Relaxed structures from a DFT study of Al on Si's site next to S on O's site in SiO2 (P3221)

They can include metastable forms, forms that only their symmetry keeps from distorting, and reference structures, such as a clean host or a free molecule. Many lattices were held, and may come from another functional. Learned potentials proposed many of the starting structures, and made any amorphous part.

A supercell with the defect (1 Al, 95 O, 1 S and 47 Si atoms, charge +2, net moment 1 μB), relaxed in HSE06:
144
Lattice="-12.2981 4.2602 0 -2.4596 -12.7805 0 7.3788 4.2602 10.8321" pbc="T T T"
Si -8.549 2.224 0.093
O -4.603 -10.476 0.547
O -7.083 -6.025 0.624
O -4.707 -1.767 0.641
O -12.063 2.461 0.63
O -2.294 -5.814 0.659
Al -12.947 -4.401 0.691
O -7.107 2.446 0.744
O -2.149 -11.551 0.793
O -11.94 -5.707 0.898
O -12.242 -2.669 0.87
O -9.726 -1.761 0.873
O -4.641 -6.745 1.139
O -7.193 -2.504 1.068
O -2.248 -2.544 1.133
O -9.541 -6.742 1.163
O -9.603 1.644 1.161
O -4.614 1.785 1.239
Si -3.572 -11.025 1.634
Si -1.271 -6.345 1.735
Si -6.105 -6.527 1.796
Si -3.699 -2.262 1.794
Si -11.044 1.981 1.797
Si -10.936 -6.46 1.907
Si -8.557 -2.284 1.876
Si -6.071 1.99 1.897
O -1.61 -7.925 2.183
O -11.549 -7.858 2.411
O -6.588 -7.927 2.422
O -9.001 -3.69 2.515
O -4.217 -3.618 2.483
O 0.696 -3.624 2.481
O -1.585 0.486 2.466
O -3.174 -9.833 2.638
O -6.549 0.605 2.555
O -3.587 -1.119 2.927
O 1.367 -1.129 2.91
O -1.012 -5.457 2.995
O -6.052 -5.422 2.966
O -8.425 -1.172 3.022
O -6.018 3.138 3.027
O -10.774 -5.485 3.187
Si -2.497 -8.627 3.452
Si -7.511 -8.5 3.619
Si -5.108 -4.307 3.637
Si -2.615 -0.048 3.619
Si -9.982 4.251 3.572
Si -9.878 -4.271 3.741
Si -0.154 -4.247 3.688
Si -7.506 -0.031 3.687
O -3.443 -7.503 4.094
O -3.464 1.188 4.194
O -8.394 -7.317 4.26
O -1.179 -3.206 4.337
O -10.844 -3.099 4.287
O -8.461 1.095 4.319
O 1.356 1.09 4.258
O -6.036 -3.233 4.395
O -1.482 -9.149 4.561
O -4.101 -5.019 4.684
O -9.029 3.624 4.701
O 0.798 -4.875 4.806
O -6.597 -0.688 4.841
O -1.782 -0.711 4.826
O -4.091 3.668 4.763
O -8.939 -4.815 4.928
Si -3.561 -6.393 5.309
Si -8.537 2.273 5.418
Si -3.587 2.273 5.387
Si 1.392 2.27 5.352
Si -8.462 -6.257 5.472
Si 1.349 -6.245 5.45
Si -6.108 -2.064 5.506
Si -1.243 -2.074 5.494
O -2.11 -6.136 5.954
O -2.139 2.521 6.045
O 2.853 2.475 5.977
O -7.006 -6.044 6.126
O -4.638 -1.831 6.111
O 0.225 -1.813 6.086
O -9.509 -1.688 6.099
O -7.081 2.55 6.052
O -4.556 -6.882 6.489
O -4.615 1.751 6.513
O 0.353 1.959 6.534
O 0.346 -6.767 6.598
O 2.734 -2.422 6.581
O -7.015 5.975 6.603
O -2.226 -2.586 6.681
O -7.087 -2.486 6.727
Si -5.965 -6.582 7.216
Si -1.13 -6.519 7.188
Si 1.28 -2.229 7.237
Si -6.058 2.022 7.174
Si 3.801 1.968 7.182
Si -1.1 2.101 7.203
Si -8.561 -2.167 7.304
Si -3.653 -2.187 7.317
O 3.22 0.616 7.831
O -6.604 0.662 7.839
O -1.651 -7.873 7.877
O 0.83 -3.614 7.921
O -1.516 0.693 7.867
O -4.037 4.862 7.929
O 3.18 -7.79 7.961
O -4.294 -3.369 8.227
O -1.106 -5.346 8.294
O -3.516 -0.945 8.313
O 3.834 3.098 8.33
O -5.847 -5.446 8.388
O 3.812 -5.282 8.444
O 1.299 -1.072 8.363
O -5.941 3.114 8.362
O -1.108 3.212 8.377
Si 2.228 -8.53 9.031
Si -0.15 -4.266 9.02
Si -2.483 0.073 8.983
Si 2.216 0.093 8.982
Si -7.576 0.174 9.029
Si -5.068 4.282 9.018
Si -0.159 4.34 9.029
Si -5.076 -4.326 9.214
O 3.779 -2.886 9.565
O -3.429 1.222 9.633
O 1.293 1.283 9.551
O -6.043 5.405 9.627
O -1.089 5.516 9.638
O 1.213 -7.485 9.709
O -1.101 -3.151 9.688
S -6.898 -3.111 10.054
O 0.764 -4.948 10.17
O -1.653 -0.622 10.166
O 3.077 -0.465 10.236
O 5.647 3.623 10.191
O 0.712 3.733 10.241
O -6.684 -0.312 10.281
O -4.203 3.688 10.268
O -4.194 -4.849 10.419
Si 1.241 -6.33 10.83
Si -1.161 -2.01 10.826
Si 3.634 -1.856 10.791
Si 6.147 2.22 10.825
Si -3.612 2.305 10.782
Si 1.225 2.31 10.796
